The (11-20) surface plane of TiPo [P63/mmc, no. 194] (t_film = 3.7 Å) was studied in TM, where its DOS within ~0.4 eV of EF equals 2.062 states/eV per atom.
Substitutional antimony on the selenium site (3-fold site) in V2Se3 [P21/m, no. 11] (1-in-18 replacement) was studied in rMS-RPBEl, where its DOS within ~0.4 eV of EF equals 0.680 states/eV per atom.